Calculated properties

crystal & space group & case & functional & remark & result \\
\hline
rhombohedral InGa5BAs7 & R3m, no. 160 & -3% uniaxial strain along [0001] & PBEsol & - & volume 22 Å³/atom \\
Rb3YCl6 & R-3 & - & HISS & - & calculated band gap 7.2 eV \\
Cu4TiTe4 & I-42m & +1.5% uniaxial strain along [110] & r2SCAN & - & energy relative to the unstrained cell 1.287 meV/atom; uniaxial stress, positive in tension 1.149 GPa \\
monoclinic MgGeSb2O8 & C2/m, no. 12 & - & PBEsol & - & lowest optical phonon at the zone centre (negative if imaginary) 92.55 cm⁻¹ \\
orthorhombic MgNb2O5 & Cmcm, no. 63 & on the lattice of MgTi2O5 & SevenNet-l3i5 (machine-learned potential) & without LO-TO splitting & highest zone-center phonon 880 cm-1 \\
monoclinic CdInGaSe2Te2 & C2, no. 5 & -1.2% uniaxial strain along [001] & PBEsol & doubtful & static dielectric constant 12 \\
RbKScF5 & Pmmm & on the lattice of RbKAlF5 & PBEsol & - & calculated band gap 6.7 eV \\
MgScTi & P3m1 & - & PBEsol & - & elastic Debye temperature 389.9 K \\